DFT results

crystal	symmetry	system	method	result
TlCr2SnO8	C2/m	-	HSE06	maximum absolute site-projected moment within Cr spheres 0.73 μB
Sc4Ni2Ir	R-3m	-	r2SCAN	EFG tensor eigenvalue V_zz for Ir 1.21 ×10²¹ V/m²; (V_xx − V_yy)/V_zz at the Ir site 0.00
FeN	F-43m	-	r2SCAN	single-axis rms displacement u_rms (Fe, 0 K) 0.040 Å; single-axis rms displacement u_rms (N, 0 K) 0.054 Å
ReIr3	P6_3/mmc	193Ir Mössbauer spectroscopy	r2SCAN	ΔE_Q(Ir) 0.34 mm/s; EFG tensor eigenvalue V_zz for Ir 2.14 ×10²¹ V/m²; (V_xx − V_yy)/V_zz at the Ir site 0.35
Ti2Pt9Au	P4/mmm	-	r2SCAN	magnitude of e²qQ/h at the Au site 80.7 MHz; highest-frequency Au NQR line 40.4 MHz
CoSBr	Pmmn	-	r²SCAN+rVV10 shifted to the HSE06 gap	optical constant n at 589 nm 3.28
KAgP2O6	P2_1/c	at 300 K	r2SCAN	heat-capacity-weighted phonon–phonon linewidth in per cent of frequency 5.6
AuSbO4	Cc	-	r2SCAN	EFG tensor eigenvalue V_zz for Au -20.4 ×10²¹ V/m²; (V_xx − V_yy)/V_zz at the Au site 0.31; magnitude of e²qQ/h at the Au site 270 MHz; highest-frequency Au NQR line 137 MHz